DFT results

K₂YSbS₄ (P2/m, monoclinic), neutral Y antisite on the Sb site, 32-site supercell, all Δμ = 0 relative to the elemental phases
functional: HSE06
remark: doubtful: it includes the strain energy of another functional's geometry
formation energy: -5.61 eV

Au14CuIn (Amm2), neutral Au vacancy (site 4 of 7), 32-atom cell, from the pure elements
functional: PBEsol
formation energy: 0.47 eV